{"compound": "free-standing (111) slab of monoclinic (P21/c) ZrO2 with 3 cation layers", "system": "adsorbate-free", "method": "r²SCAN+rVV10", "remark": "not checked against measurements; the k-mesh can miss a band edge", "ionisation energy (mean of both faces) [eV]": 7.06, "electron affinity (mean of both faces) [eV]": 2.85, "theoretical band gap (counting any surface states) [eV]": 4.20}
{"compound": "a free-standing (100) film of 6 cation layers cut from antipolar orthorhombic (Pbca) Hf0.5Zr0.5O2", "system": "indexed on a 10.0 × 5.2 × 5.1 Å cell, Hf and Zr in alternate planes, in-plane lattice relaxed, with areas as cut, bare", "method": "one-shot HSE06 on r²SCAN+rVV10 orbitals and geometries", "remark": "this method missed its lab check; the k-mesh can miss a band edge", "ionisation energy (from the bulk band edge, mean of both faces) [eV]": 8.70}